Computed values

According to transition-state theory on rev-vdW-DF2//r2SCAN+rVV10, the reaction O-H* + SiMe3(NEt2) → O-SiMe3* + HNEt2 (SiMe3(NEt2) = (diethylamino)trimethylsilane) on amorphous SiO₂ with 4.1 OH/nm² (10 Pa gas pressure, 1.45 nm² cell) (remark: not checked against measurements; one patch of a glass that a learned potential made; the reference surface relaxed to a lower form; the slab has a lower form) has an Arrhenius activation energy for product desorption into the gas phase at 250 °C of 0.39 eV and a log10[k_des(product) (s⁻¹)] at 250 °C of 12.9.
According to transition-state theory on rev-vdW-DF2//r2SCAN+rVV10, the reaction NH2* + OctPO3H2 → C8H18O3P* + NH3 (OctPO3H2 = octylphosphonic acid) on a-Si₃N₄ surface bearing 4.3 NH₂ groups and 4.3 NH groups per nm² (10 Pa gas pressure, 2.33 nm² cell) (remark: not checked against measurements; its edge-sharing tetrahedra may be unusually reactive; one patch of a glass that a learned potential made; other bonds change too; the slab has a lower form; with estimated vibrations) has an Arrhenius activation energy for product desorption into the gas phase at 250 °C of 0.71 eV and a log10[k_des(product) (s⁻¹)] at 250 °C of 9.5.
At the transition-state theory on optB88-vdW//r2SCAN+rVV10 level, the reaction O-H* + MoO2Cl2 → O-MoO2Cl* + HCl at a full inhibitor layer of trichloro(propyl)silane (bound by Si(nPr)Cl3 + H* → SiC3H7Cl2* + HCl; 2.7 per nm²), less one molecule per cell, on amorphous Al2O3 with 7.2 OH per nm² (1.11 nm² cell, gas at 10 Pa) (remark: not checked against measurements; one patch of a glass that a learned potential made; the slab has a lower form; with estimated vibrations) shows an Arrhenius activation energy for product desorption into the gas phase at 400 °C of 0.56 eV and a log10[k_des(product) (s⁻¹)] at 400 °C of 12.0.
According to transition-state theory on HSE06-D3(BJ)//r2SCAN+rVV10, the reaction O-H* + MoO2Cl2 → O-MoO2Cl* + HCl on a-WO₃ surface (4.1 OH nm⁻²) representing the native oxide of tungsten (10 Pa gas pressure, 1.46 nm² cell) (remark: not checked against measurements; one patch of a glass that a learned potential made; other bonds change too) has an Arrhenius activation energy for product desorption into the gas phase at 250 °C of 0.32 eV and a log10[k_des(product) (s⁻¹)] at 250 °C of 12.8.
According to transition-state theory on HSE06-D3(BJ)//r2SCAN+rVV10, the reaction [C4H10O3P]H* + Hf(NEtMe)4 → [C4H10O3P]Hf(NEtMe)3* + HNEtMe (Hf(NEtMe)4 = tetrakis(ethylmethylamido)hafnium) at a full inhibitor layer of butylphosphonic acid (bound by BuPO3H2 + OH* → PC4H10O3* + H2O; 3.3 per nm²) on amorphous HfO₂ with 6.7 OH/nm² (10 Pa gas pressure, 1.19 nm² cell) (remark: not checked against measurements; one patch of a glass that a learned potential made; with estimated vibrations) has an Arrhenius activation energy for product desorption into the gas phase at 250 °C of 0.43 eV and a log10[k_des(product) (s⁻¹)] at 250 °C of 12.3.
According to transition-state theory on rev-vdW-DF2//r2SCAN+rVV10, the reaction O-H* + Hf(NMe2)4 → O-Hf(NMe2)3* + HNMe2 (Hf(NMe2)4 = tetrakis(dimethylamido)hafnium) at a full inhibitor layer of trimethoxy(propyl)silane (bound by Si(nPr)(OMe)3 + H* → SiC5H13O2* + CH4O; 2.0 per nm²) on amorphous TiO2 with 4.1 OH per nm² (1.46 nm² cell, gas at 10 Pa) (remark: not checked against measurements; one patch of a glass that a learned potential made; other bonds change too; with estimated vibrations) has an Arrhenius activation energy for product desorption into the gas phase at 250 °C of 0.58 eV and a log10[k_des(product) (s⁻¹)] at 250 °C of 12.4.